Computed values

rVV10 run on MnS6F2 in C2/m (remark: not the ground state; without LO-TO splitting) finished: highest zone-center phonon = 456 cm⁻¹
GGA-PBEsol run on marcasite-type PtBi₂ (remark: without LO-TO splitting) finished: highest zone-center phonon = 152 cm⁻¹
rVV10 run on orthorhombic Sc₂O₂ClBr in Pmm2, orthorhombic (remark: without LO-TO splitting) finished: highest zone-center phonon = 567 cm⁻¹
MACE-MPA-0+D3(BJ) (machine-learned potential) run on monoclinic K₂HgTe₂ in C2/m, monoclinic (remark: without LO-TO splitting) finished: highest zone-center phonon = 200 cm⁻¹
MACE-MPA-0 (machine-learned potential) run on rhombohedral Ir₂Cu₃ in R3̄m, rhombohedral (remark: without LO-TO splitting) finished: highest zone-center phonon = 228 cm⁻¹
SevenNet-0 (machine-learned potential) run on monoclinic Mg₂HfZr₃N₆ in C2/m, monoclinic (remark: without LO-TO splitting) finished: highest zone-center phonon = 507 cm⁻¹
MACE-MPA-0 (machine-learned potential) run on monoclinic BaScAuS₃ in P2₁/m, monoclinic (remark: without LO-TO splitting) finished: highest zone-center phonon = 284 cm⁻¹
PET-OMat-S (machine-learned potential) run on BeCd2SeTe2 in Imm2 (remark: without LO-TO splitting) finished: highest zone-center phonon = 430 cm⁻¹